With r2SCAN+U, we obtain for tetragonal Mn2Os2O7 (I4122) an energy gain ΔE of the lowest spin order identified, collinear or noncollinear, vs. the candidate's own order of 0.0 meV per magnetic atom, a noncollinear stabilization energy with the crystal structure held fixed of 0.0 meV per magnetic atom, a noncollinear (NCL) energy gain ΔE vs. the lowest collinear (CL) state of 0.0 meV per magnetic atom, a noncoplanar stabilization energy relative to the most stable coplanar or collinear spin configuration of 0.0 meV per magnetic atom, an energy gain of the most stable spin configuration, collinear or otherwise, over ferromagnetic alignment of 124 meV per magnetic atom and a magnetisation μ₀M with spins free to rotate of 0.00 T.
With r2SCAN+U, we obtain for monoclinic SrTi4V3O12 (C2/m) an energy gain ΔE of the lowest spin order identified, collinear or noncollinear, vs. the candidate's own order of 16.4 meV per magnetic atom, a noncollinear stabilization energy with the crystal structure held fixed of 21.5 meV per magnetic atom, an angle between moments on the nearest non-collinearly aligned neighbours of 127 °, a noncollinear (NCL) energy gain ΔE vs. the lowest collinear (CL) state of 3.5 meV per magnetic atom, a noncoplanar stabilization energy relative to the most stable coplanar or collinear spin configuration of 0.0 meV per magnetic atom and an energy gain of the most stable spin configuration, collinear or otherwise, over ferromagnetic alignment of 273 meV per magnetic atom.
With r2SCAN+U, we obtain for FeF3 (P4332) an energy gain ΔE of the lowest spin order identified, collinear or noncollinear, vs. the candidate's own order of 12.0 meV per magnetic atom, a noncollinear stabilization energy with the crystal structure held fixed of 12.3 meV per magnetic atom, an angle between moments on the nearest non-collinearly aligned neighbours of 120 °, a noncollinear (NCL) energy gain ΔE vs. the lowest collinear (CL) state of 11.2 meV per magnetic atom, a noncoplanar stabilization energy relative to the most stable coplanar or collinear spin configuration of 0.0 meV per magnetic atom and an energy gain of the most stable spin configuration, collinear or otherwise, over ferromagnetic alignment of 116 meV per magnetic atom.
Calculations on tetragonal KFe2OF5 (P4/mmm) with r2SCAN+U yield an energy gain ΔE of the lowest spin order identified, collinear or noncollinear, vs. the candidate's own order of 0.0 meV per magnetic atom, a noncollinear stabilization energy with the crystal structure held fixed of 0.0 meV per magnetic atom, a noncollinear (NCL) energy gain ΔE vs. the lowest collinear (CL) state of 0.0 meV per magnetic atom, a noncoplanar stabilization energy relative to the most stable coplanar or collinear spin configuration of 0.0 meV per magnetic atom, an energy gain of the most stable spin configuration, collinear or otherwise, over ferromagnetic alignment of 210 meV per magnetic atom and a magnetisation μ₀M with spins free to rotate of 0.00 T.
With r2SCAN+U, we obtain for V3MoO6 (R3) an energy gain ΔE of the lowest spin order identified, collinear or noncollinear, vs. the candidate's own order of 0.0 meV per magnetic atom, a noncollinear stabilization energy with the crystal structure held fixed of 0.0 meV per magnetic atom, a noncollinear (NCL) energy gain ΔE vs. the lowest collinear (CL) state of 0.0 meV per magnetic atom, a noncoplanar stabilization energy relative to the most stable coplanar or collinear spin configuration of 0.0 meV per magnetic atom, an energy gain of the most stable spin configuration, collinear or otherwise, over ferromagnetic alignment of 64 meV per magnetic atom and a magnetisation μ₀M with spins free to rotate of 0.00 T.
Calculations on monoclinic CsFeO2 (P21) with r2SCAN+U yield an energy gain ΔE of the lowest spin order identified, collinear or noncollinear, vs. the candidate's own order of 18.1 meV per magnetic atom, a noncollinear stabilization energy with the crystal structure held fixed of 15.5 meV per magnetic atom, an angle between moments on the nearest non-collinearly aligned neighbours of 134 °, a noncollinear (NCL) energy gain ΔE vs. the lowest collinear (CL) state of 18.1 meV per magnetic atom, a noncoplanar stabilization energy relative to the most stable coplanar or collinear spin configuration of 0.0 meV per magnetic atom and an energy gain of the most stable spin configuration, collinear or otherwise, over ferromagnetic alignment of 325 meV per magnetic atom.